Simulation summary

Formula; System; Method; Remark; Result
a regular In-O bond near the interface of amorphous Al2O3 on amorphous InGaZnO4; 3.3 Å into the amorphous InGaZnO4 from interface 2, total charge 0, reaction: In-O + H2 → In-H + H-O; RPBE; "one path at one site in one model; may include a change elsewhere in the stack; not checked against measurements"; "energy of the initial state with respect to the neutral site plus free H2 0.67 eV; ΔE_TS vs. neutral site + H2(g) 1.68 eV"
an O vacancy near the interface of amorphous SiO2 on amorphous InGaZnO4 (model 2); 2.3 Å into the amorphous InGaZnO4 from interface 1, total charge 0, reaction: the O vacancy + H2 → 2 H on its cations; HISS; "one path at one site in one model; not checked against measurements"; "energy of the initial state with respect to the neutral site plus free H2 0.38 eV; ΔE_TS vs. neutral site + H2(g) 1.41 eV; E_FS − E(site⁰) − E(H2, gas) -0.52 eV"